Computed values

α-cristobalite SiO<sub>2</sub>(101) slab bearing 4.9 single silanols (≡Si-OH) per square nanometer of surface, band of the Si-O stretch of OH bonded to Si (mixed with the motion of the slab's own bonds; the higher in wavenumber of 2 such; 2 modes per cell) at the reacting site before the step O-HfCl3* + HCOOH → O-HfCl2(O2CH)* + HCl (earlier: HfCl4 binds at O-H and loses Cl as HCl), 1.6 nm² supercell | rev-vdW-DF2 (remark: such values missed their lab check in r2SCAN+rVV10) | harmonic freq. (intensity-weighted avg.) 958 1/cm